First-principles data

Q: What does r2SCAN give for Cu migration by the interstitial mechanism in Ta in P42/mnm?
A: The Bader charge of Cu (in the lowest state) is -1.24 e, the magnetic moment of Cu (in the lowest state) is 0.0 μB, the relaxation volume (in the lowest state) is 14.4 Å³ and the shortest Cu-Ta distance (in the lowest state) is 2.28 Å.

Task: estimate the r2SCAN+rVV10 result for the reaction O-H* + HfCpCl3 → O-Hf(C5H5)Cl2* + HCl (HfCpCl3 = trichloro(cyclopentadienyl)hafnium) at a full inhibitor layer of bis(dimethylamino)dimethylsilane (bound by SiMe2(NMe2)2 + H* → SiC4H12N* + C2H7N; 1.7 per nm²) on amorphous HfO2 with 6.7 OH per nm² (1.19 nm² cell) (remark: not checked against measurements; from a constrained structure, not a true saddle; one patch of a glass that a learned potential made).
Answer: transition-state energy (relative to the separated reactants) -0.38 eV, activation barrier (from the adsorbed state) 0.18 eV and shift of the transition-state energy by the inhibitor (inhibited less uninhibited surface, each at its best site) 0.83 eV

Q: What does HSE06//r2SCAN+rVV10 give for the reaction O(surface) + F2(g) → 2 F(surface) + 1/2 O2(g) on rearranged form of amorphous Al2O3 with F, after replacing 0.9 O per nm² by 2 F each (1.11 nm² cell) (remark: not checked against measurements; one patch of a glass that a learned potential made)?
A: The mean reaction energy (from zero up to this coverage) is -4.63 eV.

Task: estimate the HSE06 on r2SCAN geometries result for an O atom (bonded to 2 In, 1 Ga and 1 Zn; to 2 In and 1 Ga without the defect; 3.50 Å from the defect) at interstitial H (charge -1; as a hydroxyl; nearest metals Ga at 2.5 Å, In at 2.7 Å, In at 2.9 Å, In at 2.9 Å and Zn at 3.0 Å) in InGaZnO4 (amorphous) (remark: such values missed their lab check; a learned potential made the glass; it may ionize in a larger cell; metals trap two of the electrons, and in HSE06 such forms are almost never as stable as charge +1; includes a lasting rearrangement of the glass; the sign means little, as η is near 1).
Answer: quadrupole coupling C_Q of ¹⁷O 3.75 MHz

Q: What does rev-vdW-DF2 give for CHCH(O)CHC* dissociation to CCHCH(C)O* + H* at the (111) surface of iridium?
A: The C-H distance in the transition state (breaking bond) is 1.44 Å, the magnitude of the transition state's imaginary frequency (rigid slab) is 726 cm-1, the net Bader charge on the adsorbate in the transition state is -0.95 e and the zero-point correction to the forward barrier is -0.14 eV.

Q: What does r2SCAN+rVV10//rev-vdW-DF2 give for the reaction P2* → 2 P* on Ru/Si-terminated CsCl-type RuSi(110) (remark: not checked against measurements)?
A: The reaction energy (each species adsorbed separately) is 0.07 eV.

Q: What does LAK with a full core hole on r2SCAN geometries give for an O atom (neighbours In at 2.09 Å (which has 5 O), In at 2.16 Å (6 O), In at 2.19 Å (6 O), In at 2.38 Å (5 O)) in amorphous indium gallium zinc oxide with an atomic ratio of In:Ga:Zn = 10:1:1 (defect-free, quenched sample 4, 1 eV broadening, energy scale calibrated to ZnO's measured peak) (remark: not checked against measurements; a learned potential made the glass)?
A: The peak cross-section of the O K-edge absorption (1st of 2 peaks) is 1.46 Mb and the peak cross-section of the O K-edge absorption (2nd of 2 peaks) is 0.62 Mb.

Task: estimate the binary-encounter-Bethe (BEB) theory on Hartree-Fock orbitals with an ωB97M-V threshold result for gaseous Ni(CO)2(PMe3) (name: dicarbonyl(trimethylphosphine)nickel) (remark: not checked against measurements; its ionization threshold is unsure; Hartree-Fock's electronic state may differ from DFT's).
Answer: total electron-impact ionization cross section at 8 eV 0.0993 Å², total electron-impact ionization cross section at 10 eV 0.337 Å², total electron-impact ionization cross section at 12 eV 0.732 Å², total electron-impact ionization cross section at 15 eV 1.74 Å², total electron-impact ionization cross section at 20 eV 5.10 Å² and total electron-impact ionization cross section at 30 eV 11.3 Å²

Q: What does r2SCAN+rVV10 give for the band of the Si-Cl stretch of Cl bonded to Si (mixed with the antisymmetric Si-C stretch of C bonded to four Si; skeletal bend at C bonded to four Si; the higher in wavenumber of 2 such; one mode per cell) at the reacting site after the step SiH2Cl2(g) → SiH2Cl* + Cl* (at the two atoms of one dimer (bare Si and bare C)) on Si(001)-(2×1) surface terminated with hydrogen except at the reaction site (2.4 nm² cell) (remark: the product may have lower forms)?
A: The harmonic wavenumber is 591 cm-1 and the harmonic wavenumber with D in place of H is 565 cm-1.

Task: estimate the LDA on r2SCAN geometries result for slip by 1/2[1-10] on (110) in AlSb in F-43m (remark: not checked against measurements).
Answer: unstable stacking fault energy (relaxed only along the normal) 1098 mJ/m²

Task: estimate the transition-state theory on rev-vdW-DF2//r2SCAN+rVV10 result for the reaction Ru(dmbd)(CO)3 → Ru(dmbd)(CO)2* + CO* (Ru(dmbd)(CO)3 = tricarbonyl(2,3-dimethylbutadiene)ruthenium) at a full inhibitor layer of aniline (bound by aniline → C6H6N* + ½ H2; 1.9 per nm²), less one molecule per cell, on bare Ru(0001) surface (1.57 nm² cell, gas at 10 Pa) (remark: not checked against measurements; an upper limit; with estimated vibrations).
Answer: log10 of the reaction probability per collision (250 °C) 0.0

Task: estimate the HSE06 result for Cr_S point defect in suspended monolayer 2H-WS2 (remark: such sites, shapes and spins missed their lab check).
Answer: Bader charge of the Cr atom (charge -1) 0.68 e